DFT results

Within harmonic transition-state theory on rev-vdW-DF2, the loss of the Cl ligand (Al(acac)Cl* → Al(acac)* + Cl*) over Al/Ir-terminated IrAl(110) (acac: acetylacetonate) (remark: this method missed its lab check on barriers) is found to have a log10 of the rate constant of the forward reaction in s⁻¹ at 200 °C of 5.7, a log10 of the rate constant of the forward reaction in s⁻¹ at 300 °C of 7.4, a log10 of the rate constant of the forward reaction in s⁻¹ at 400 °C of 8.6 and a log10 of the backward rate constant in site⁻¹ s⁻¹ at 300 °C and unit coverages of 9.3.
Within harmonic transition-state theory on rev-vdW-DF2, the surface reaction Mo(NH2)F4(ads) → Mo(NH2)F3(ads) + F(ads) on the Mo/N-terminated (001) plane of β-Mo2N (remark: this method missed its lab check on barriers) is found to have a log10 of the rate constant of the forward reaction in s⁻¹ at 200 °C of 4.6, a log10 of the rate constant of the forward reaction in s⁻¹ at 300 °C of 6.1, a log10 of the rate constant of the forward reaction in s⁻¹ at 400 °C of 7.2 and a log10 of the backward rate constant in site⁻¹ s⁻¹ at 300 °C and unit coverages of 3.3.